Computed values

NdOsSi3 (I4mm), recoil-free γ-ray resonance absorption by osmium-189 by DFT (r2SCAN) → Os quadrupole coupling constant -4.37 mm/s, V_zz at the Os nucleus -6.14 ×10²¹ V/m², asymmetry parameter of the electric field gradient at Os 0.00
Ag3OsBr6Cl2 (C2/m), recoil-free γ-ray resonance absorption by osmium-189 by r2SCAN+rVV10 → Os quadrupole coupling constant -6.29 mm/s, V_zz at the Os nucleus -8.83 ×10²¹ V/m², asymmetry parameter of the electric field gradient at Os 0.63
OsNF3 (Cmcm), recoil-free γ-ray resonance absorption by osmium-189 by r2SCAN+rVV10 → Os quadrupole coupling constant 17.48 mm/s, V_zz at the Os nucleus 24.5 ×10²¹ V/m², asymmetry parameter of the electric field gradient at Os 0.04
Ba4CoOs2O12 (R-3m), recoil-free γ-ray resonance absorption by osmium-189 by DFT (r2SCAN) → Os quadrupole coupling constant -5.51 mm/s, V_zz at the Os nucleus -7.74 ×10²¹ V/m², asymmetry parameter of the electric field gradient at Os 0.00